At the DFT (LDA) level, a (111) superlattice of rock-salt MgO and CaO (1 and 1 cation planes in turn, stress-free) (remark: not checked against measurements) shows an energy relative to 0.5 rock-salt MgO + 0.5 rock-salt CaO of 158.1 meV per formula unit.